Formula	System	Method	Remark	Result
α-cristobalite SiO₂(101) at a hydroxyl coverage of 4.9 nm⁻² (one OH per silanol Si)	reaction O-H* + TiBr4 → O-TiBr3* + HBr (first ligand exchange), 1.63 nm² cell	transition-state theory on r2SCAN+rVV10	this method missed its lab check on barriers	log10 of the gas-surface reaction rate per available site (s⁻¹) at a reactant partial pressure of 1 Torr and 100 °C 0.6; log10 of the gas-surface reaction rate per available site (s⁻¹) at a reactant partial pressure of 1 Torr and 200 °C 0.4; log10 of the gas-surface reaction rate per available site (s⁻¹) at a reactant partial pressure of 1 Torr and 300 °C 0.3; log10 of the gas-surface reaction rate per available site (s⁻¹) at a reactant partial pressure of 1 Torr and 400 °C 0.2; decadic logarithm of the unimolecular rate constant (s⁻¹) for reaction of the adsorbed complex at 100 °C 4.7; decadic logarithm of the unimolecular rate constant (s⁻¹) for reaction of the adsorbed complex at 200 °C 6.3
(110) face of silicon capped with hydrogen atoms	reaction SiCl4(g) + H* → SiCl3* + HCl(g) (exchange with a surface group; the two bonds swap partners) at a surface Si atom, 1.25 nm² cell	transition-state theory on r2SCAN+rVV10	not checked against measurements; another reaction may be faster	log10 of the rate in s⁻¹ per unoccupied site for gas-phase reactant at 1 Torr crossing the barrier at 400 °C -16.6; log10 of the rate in s⁻¹ per unoccupied site for gas-phase reactant at 1 Torr crossing the barrier at 600 °C -12.1; log10 of the rate in s⁻¹ per unoccupied site for gas-phase reactant at 1 Torr crossing the barrier at 800 °C -9.3; log10 of the rate in s⁻¹ per unoccupied site for gas-phase reactant at 1 Torr crossing the barrier at 1000 °C -7.3; log k (base 10, s⁻¹) referenced to the adsorbed state, T = 400 °C -7.6; log k (base 10, s⁻¹) referenced to the adsorbed state, T = 600 °C -2.9